First-principles data

Task: estimate the PBEsol on r²SCAN+rVV10 geometries result for a free-standing (101) film of 6 cation layers cut from tetragonal (P42/nmc) HfO2 (indexed on a 3.6 × 3.6 × 5.2 Å cell, bare, doped with 2 Sm for Hf and 1 O vacancy per 45 Å² cell, dopants in the outermost cation layer) (remark: the same calculation in r2SCAN+rVV10 missed its lab check; the doped film is only metastable; the doped film is only metastable with the dopants in the middle).
Answer: segregation energy from the film's middle (negative if favorable) -0.785 eV per Sm